With DFT-HSE06, we obtain for a near-interface Si dangling bond with three O neighbours in SiO₂/Si(001) (model 2) (2.6 Å into the amorphous SiO2 from interface 1, total charge +1, reaction: Si-H + H on an anion → bare Si + H2) (remark: one path at one site in one model; the reactants have a lower arrangement; this method missed its lab check) an E_a,fwd of 1.11 eV and a reaction energy (negative = exothermic) of 0.80 eV.